* wolframite-type ScNbO4 [P2/c]: DFT (PBEsol) volume 11.5 Å³/atom
* 3C-silicon carbide, gallium at the silicon position, substitution level 1/16: PBE0 (remark: doubtful) net spin moment of the cell 1 μB
* O1-cobalt dioxide, atomically thin sheet, 2L: PBE+D3(BJ) density of states within about 0.2 eV of the Fermi level 0.749 states/eV per atom, spin polarisation near the Fermi level -79.65 %, largest spin moment on one atom 0.746 μB
* zinc germanium nitride(11-20) surface [R3m, #160], 9.6 Å thick layer: DFT (PBE) theoretical smallest direct gap 0.355 eV; vs experiment: bulk ZnGeN2 (Pna21): band gap 3.2 eV
* ordered W0.5Mo0.5S2 [C2/m, #12], atomically thin sheet, 2L: PBE+D3(BJ) mean distance to the nearest neighbour 2.404 Å, height between the outermost atoms 9.219 Å, mean spacing of the layers 6.075 Å
* CoNiGeSi, (001) slab, thickness ≈ 9 Å, indices referred to the ordered cell: DFT (LDA) density of states within about 0.2 eV of the Fermi level 0.460 states/eV per atom
* GaBSb2 [R3m], Ge substituting for Sb (next to 1 B and 3 Ga), 25% Ge: LAK density of states within about 0.4 eV of the Fermi level 0.170 states/eV per atom
* Zr6CN5 [P-3m1, #164], neutral zirconium vacancy (site 3 of 3), cell size N_atoms = 36: DFT (PBEsol) density of states within about 0.4 eV of the Fermi level 0.271 states/eV per atom
* Ta4AlC3 MAX phase, mercury at the aluminum position, doped with 25% mercury: DFT (PBEsol) density of states within about 0.4 eV of the Fermi level 0.284 states/eV per atom
* WC-type niobium nitride(11-20) surface, 4.4 Å thick layer: RPBE work function 3.65 eV; vs experiment: NbN (phase not stated): work function 3.92 eV
* Sc2In3AlN6 [P3m1]: DFT (PBEsol) theoretical widest gap near the Fermi level 0.957 eV, theoretical gap between filled and empty levels 0.957 eV
* ordered Sn0.5Ge0.5S2 [I4_1/a, #88]: r2SCAN+D3(BJ) (remark: doubtful) hole mass (harmonic mean over directions) 1.219 m_e
* TaSn3Se8, In substituting for Sn (site 1 of 2) in a sheet, 1 in 6: DFT (r2SCAN) density of states within about 0.4 eV of the Fermi level 0.164 states/eV per atom
* ordered WS1.75Te0.25 [Cm, #8], atomically thin sheet, 2L: HSE06@PBE (remark: doubtful) electron affinity 4.25 eV
* LaTiSi2(100) surface [Pmn2_1, #31], 9.3 Å thick layer: DFT (PBE) surface energy 1.11 J/m2
* TiGeO4(010) surface [Cmmm, #65], 6.4 Å thick layer: DFT (PBEsol) ionization energy 7.88 eV
* Ti4Nb3Al9 [P4/mmm, #123], vanadium at the titanium position (site 2 of 3), substitution level 1/8: PET-OMat-S (machine-learned potential) substitution energy 0.50 eV
* ordered Na0.5Li0.5TaO3 [R3, #146]: DFT (LDA) density 7.029 g/cm³, mean distance to the nearest neighbour 1.971 Å, lattice constant a 5.243 Å, lattice constant c 14.52 Å, mean distance from Ta to its 6 nearest neighbours 1.992 Å
* ordered Cd0.5Hg0.5S(11-20) surface [P3m1, #156], 8.3 Å thick layer: hybrid DFT (HSE06) electron affinity 4.17 eV
* indium monotelluride, (001) slab, around 9 angstroms thick, outermost indium swapped out for cadmium: DFT (r2SCAN) density of states within about 0.2 eV of the Fermi level 0.366 states/eV per atom
* ordered InSe0.75S0.25, atomically thin sheet: LAK (remark: doubtful: it includes the strain energy of another functional's geometry) formation energy -0.72 eV/atom
* Sn2SeS [P4/mmm]: PET-OMat-S (machine-learned potential) volume 26.4 Å³/atom
* ordered Ta0.4Nb0.6C [R-3m, #166], tungsten at the tantalum position, substitution level 1/8: DFT (r2SCAN) substitution energy 1.86 eV
* CrWMo2As4I4, sheet: DFT (LDA) mean distance to the nearest neighbour 2.571 Å, height between the outermost atoms 10.08 Å, lattice constant a 3.360 Å, lattice constant b 6.054 Å, mean distance from W to its 8 nearest neighbours 2.677 Å, mean distance from Cr to its 8 nearest neighbours 2.614 Å